{"formula": "Hf2Au", "sg": "I4/mmm", "xc": "r2SCAN+rVV10, corrected for spin-orbit coupling", "E_form [eV atom⁻¹]": -0.48}